| Compound | Symmetry | System | Theory | Remark | WF [eV] |
|---|---|---|---|---|---|
| Ba5Sr4Mg(101) slab | #123 | 17.2 Å slab | DFT (PBEsol) | - | 2.45 |
| ordered HfS1.4Se0.6 | - | Br on the S site (Br_S) (site 6 of 7) in a sheet, substituted fraction x = 1/14 | MS-PBEl | doubtful | 4.76 |
| Hf2TiS5Se | - | neutral S vacancy defect (Vac_S) (site 3 of 5) in a sheet, 27-atom simulation cell | v2-sregTM | - | 5.13 |
| ZrNi2Ge3(101) slab | #139 | 7.7 Å slab | HSE06 hybrid DFT | - | 4.83 |
| Ag2In3(100) slab | #12 | 9.0 Å slab | rev-vdW-DF2 | - | 4.26 |
| Mn2Hg5 | P4/mbm | (100) surface, 9.7 Å film | r²SCAN+rVV10 | - | 4.14 |
| TiNb2Mo6(010) slab | #2 | 13.3 Å slab | mTASK | doubtful: the run may have ended in a false, metastable or unconverged electronic or spin state | 3.96 |
| V9W | P21/m | (010) surface, 4.2 Å film | DFT (PBEsol) | - | 4.75 |